DFT results

DFT-HSE06 predicts that a titanium-for-hafnium substitution (Ti_Hf) in monoclinic HfO2 (net magnetization 1 μB (q = +1), 0 μB (q = 0)) has a mass-weighted structural difference ΔQ = (Σ mi ΔR_i²)^½ between charge states +1 and 0 of 2.89 amu^½ Å and a ΔR_max between charge states +1 and 0 of 0.22 Å. DFT-r2SCAN predicts that a hydrogen interstitial defect next to substitutional carbon (H_i–C_Si) in diamond cubic Si (net magnetization 1 μB (q = 0), 0 μB (q = -1)) (remark: one charge would lose its carrier to a band) has a mass-weighted structural difference ΔQ = (Σ mi ΔR_i²)^½ between charge states 0 and -1 of 1.07 amu^½ Å and a ΔR_max between charge states 0 and -1 of 0.14 Å. DD-r²SCAN predicts that a nitrogen-site vacancy next to a germanium-for-silicon substitution (V_N–Ge_Si) in beta-Si3N4 in P6_3/m (N site surrounded by 3 Si atoms averaging 1.73 Å away, m_tot(q = 0) = 1 μB, m_tot(q = -1) = 0 μB, q = -1 not in its ground-state configuration) has a mass-weighted structural difference ΔQ = (Σ mi ΔR_i²)^½ between charge states 0 and -1 of 2.68 amu^½ Å and a ΔR_max between charge states 0 and -1 of 0.26 Å. HISS gives a gallium interstitial (Ga_i) in wurtzite GaN in P6_3mc (net magnetization 0 μB (q = +3), 1 μB (q = +2)) a mass-weighted structural difference ΔQ = (Σ mi ΔR_i²)^½ between charge states +3 and +2 of 2.71 amu^½ Å and a ΔR_max between charge states +3 and +2 of 0.15 Å. DD-r²SCAN gives interstitial Si in 4H-SiC in P63mc (net spin 1 μB at charge +1 and 0 μB at charge 0) (remark: a lower state was found; one charge is never the lowest (negative U)) a mass-weighted structural difference ΔQ = (Σ mi ΔR_i²)^½ between charge states +1 and 0 of 0.89 amu^½ Å and a ΔR_max between charge states +1 and 0 of 0.07 Å. DD-r²SCAN predicts that a mercury-for-aluminum substitution (Hg_Al) in 2H-AlN (net magnetization 2 μB (q = +1), 1 μB (q = 0)) has a mass-weighted structural difference ΔQ = (Σ mi ΔR_i²)^½ between charge states +1 and 0 of 2.45 amu^½ Å and a ΔR_max between charge states +1 and 0 of 0.16 Å. DFT-HSE06 predicts that Zn on Si's site in alpha-quartz SiO2 in P3221 (net spin 1 μB at charge +1 and 0 μB at charge 0, in a metastable form at charge +1) (remark: it has rearranged away from the named sites; the same atoms are lower as another defect) has a mass-weighted structural difference ΔQ = (Σ mi ΔR_i²)^½ between charge states +1 and 0 of 8.17 amu^½ Å and a ΔR_max between charge states +1 and 0 of 0.90 Å. HISS gives a zinc-site vacancy (V_Zn) in wurtzite ZnO (net magnetization 1 μB (q = -1), 0 μB (q = -2)) a mass-weighted structural difference ΔQ = (Σ mi ΔR_i²)^½ between charge states -1 and -2 of 2.64 amu^½ Å and a ΔR_max between charge states -1 and -2 of 0.18 Å. DFT-HSE06 predicts that interstitial H near the Si(001)/Si3N4 interface (0.3 Å deep in the Si from interface 2, bonds to 1 N at charge +1 vs. 1 Si at charge -1) (remark: one site in one model; this method missed its lab check; includes rebonding) has a mass-weighted atomic displacement on charge capture or emission, ΔQ (+1/-1) of 7.5 amu^½ Å. DFT-r2SCAN gives an oxygen-site vacancy next to a zinc-on-gallium antisite defect (V_O–Zn_Ga) in InGaZnO4 in P2/m (ordered cations, at the O site with nearest neighbours 2 Ga + 2 Zn (d_avg = 1.99 Å), spin moment 1 μB in the 0 charge state and 0 μB in the -1 charge state) (remark: one charge is never the lowest (negative U); one charge would lose its carrier to a band) a mass-weighted structural difference ΔQ = (Σ mi ΔR_i²)^½ between charge states 0 and -1 of 4.73 amu^½ Å and a ΔR_max between charge states 0 and -1 of 0.30 Å. DD-r²SCAN gives a zinc-for-lanthanum substitution (Zn_La) in hexagonal La2O3 (net magnetization 1 μB (q = 0), 0 μB (q = -1)) (remark: the same atoms are lower as another defect) a mass-weighted structural difference ΔQ = (Σ mi ΔR_i²)^½ between charge states 0 and -1 of 3.60 amu^½ Å and a ΔR_max between charge states 0 and -1 of 0.23 Å. DFT-HSE06 gives Cr on Ga's site in β-Ga2O3 in C2/m (on the Ga site with 4 O neighbours at a mean 1.84 Å, net spin 1 μB at charge +2 and 2 μB at charge +1, in a metastable form at charge +1) a mass-weighted structural difference ΔQ = (Σ mi ΔR_i²)^½ between charge states +2 and +1 of 1.87 amu^½ Å and a ΔR_max between charge states +2 and +1 of 0.11 Å.